Compound  Space group  Case  lab value  Functional  Remark  Result
3C-silver  -  Si substitutional, sublattice concentration 1/27  -  PBE  doubtful  substitutional energy 0.56 eV
rutile-type zirconia  P4₂/mnm  neutral interstitial N atom, O-rich environment, 24 atoms per supercell  -  PBE  -  ΔE_f 4.37 eV
NiLaSi(110) slab  I4₁md  7.3 Å thin film  -  PBEsol  -  workfunction 3.44 eV
WTaS₃Te  P3m1  neutral vacancy on the W sublattice, 24-atom supercell  -  PBE+D3(BJ)  -  density of states N(E) averaged over approximately E_F ± 0.4 eV 0.542 states/eV per atom
WTi₂N₃  C2/m  -  -  PBE  -  lattice parameter a 5.221 Å; lattice parameter b 9.179 Å; cell length c 2.996 Å; theoretical density 9.085 g/cc; nearest-neighbor distance averaged over all atoms 2.121 Å; mean W–neighbor distance (6 nearest neighbors) 2.167 Å
C15 Mo₂Zr  Fd3̄m  -  -  LDA  -  density of states N(E) averaged over approximately E_F ± 0.4 eV 0.642 states/eV per atom
CeRh2P2  P4/nmm  (100) surface, 6.2 Å film  -  PBEsol  -  density of states N(E) averaged over approximately E_F ± 0.2 eV 1.421 states/eV per atom
ZnCd₂Te₃  Cc  -  -  PBEsol  -  average volume per atom 31.9 Å^3/atom
Mg₄Cs₈Sb₃AsI₄  P1  -  -  AM05  doubtful  hole effective mass (harmonic mean over directions) 1.344 mₑ
diamond cubic Si  Fd-3m  (001) surface, 5.4 Å film, hydrogen-capped  -  HSE06@PBE  -  IP 5.80 eV
YAgTe2  P-421m  (100) surface, 17.3 Å film  -  HSE06  -  EA 4.35 eV
Sn₄Si₃GeO₁₆  Imm2  neutral vacancy on the Sn sublattice (site 3 of 4), vs. pure elements, 24 atoms/cell  -  LDA  doubtful: it includes the strain energy of another functional's geometry  ΔE_f 11.86 eV
SbPO₅  C2/c  -  -  PBE  -  heat of formation -1.71 eV per atom
diamond-cubic germanium  Fd3̄m  -  longitudinal speed of sound = 5400 m/s, transverse speed of sound = 3.1 km/s (293 K), Debye temperature = 360 K (diamond, mean value)  r2SCAN  -  isotropic aggregate V_P 5.238 km/s; aggregate shear-wave velocity V_S 3.223 km/s; elastic Debye temperature θ_D 372.7 K
KO₃Br(112̄0) slab  R3m  15.1 Å thin film  -  r2SCAN  -  EA 2.13 eV
Cd₄MgSe₂Te₃  I4̄m2  -  -  MACE-MPA-0 (machine-learned potential)  -  average volume per atom 33.3 Å^3/atom
In₂SeS  -  2D sheet, at an in-plane biaxial strain of -1.2%  -  r2SCAN+rVV10  doubtful  EA 4.17 eV
Ni₂ScSi₂(100) slab  I4/mmm  3.8 Å thin film  -  r2SCAN  doubtful: it includes the strain energy of another functional's geometry  surface formation energy 1.92 J m-2
WMo3S8  P1  -  -  PBE+D3(BJ)  -  lattice parameter a 3.155 Å; lattice parameter b 5.464 Å; cell length c 12.15 Å
Au₂NaKS₂  Amm2  -  -  PBE  -  lattice parameter a 6.978 Å; lattice parameter b 6.033 Å; cell length c 7.937 Å; theoretical density 5.169 g/cc; nearest-neighbor distance averaged over all atoms 2.568 Å; mean Na–neighbor distance (4 nearest neighbors) 3.057 Å
CrOCl (chromium(III) oxychloride)  Pmmn  2D sheet, layer count 2  -  vdW-DF-C09  -  hole effective mass (harmonic mean over directions) 0.553 mₑ; largest atomic spin magnetic moment 2.846 Bohr magnetons
perovskite calcium titanate(100) slab  Pnma  8.2 Å thin film  -  rigid-ion Morse (force field)  -  surface formation energy 1.67 J m-2
SrS (strontium sulfide)  -  (001)-oriented film, thickness ~12 Å, Mg replacing the outermost Sr atoms  -  PBE0@PBE  -  IP 7.01 eV
YAlO₃ (yttrium orthoaluminate)  R32  -  -  HSE06@PBE  -  computed band-gap energy 5.91 eV
Mn2Fe2Co  C2/m  (100) surface, 11.5 Å film  -  r2SCAN  -  workfunction 4.10 eV
Ti₅C₂N₃  C2/m  Pb on the Ti site (next to 4 C and 2 N), sublattice concentration 1/15  -  PBE  -  density of states N(E) averaged over approximately E_F ± 0.4 eV 0.372 states/eV per atom
hexagonal Ta5Si3  P63/mcm  Sc substituting for Ta (8-fold site), 1 in 20  -  PBEsol  -  lattice parameter a 7.474 Å; cell length c 5.229 Å; doped-site bond distance d_avg, averaged over the 8 nearest neighbours 2.646 Å; per-atom volume change ΔV/V_0 0.319 %
Pb₂STe(112̄0) slab  R3̄m  4.4 Å thin film  -  PBEsol  -  nearest-neighbor distance averaged over all atoms 2.774 Å; vertical distance between the film's topmost and bottommost nuclei 2.261 Å; minimum interatomic distance 2.693 Å
Hf₃Ge₂  P4/mbm  Sc on the Hf site (6-fold site), sublattice concentration 1/18  -  PBEsol  -  density of states N(E) averaged over approximately E_F ± 0.4 eV 0.643 states/eV per atom
Ge₂ScSbTe₅(010) slab  Cm  11.9 Å thin film  -  HSE06  -  computed band-gap energy 1.17 eV
AlSrSi  P6̄m2  Ga on the Si site, sublattice concentration 1/8  -  r2SCAN  -  substitutional energy -0.14 eV
ZnCdO₂  R3m  -  -  LDA  -  average volume per atom 13.3 Å^3/atom